Computed values

Ba₄AsS₃ (space group Pm-3m, cubic); rMS-RPBEl; average DOS within approximately ±0.2 eV of the Fermi level 0.545 states/eV per atom
Hf₇ZrC₂N₂ (space group Pmm2, orthorhombic); SCAN (remark: doubtful: it includes the strain energy of another functional's geometry); E_f -1.06 eV/atom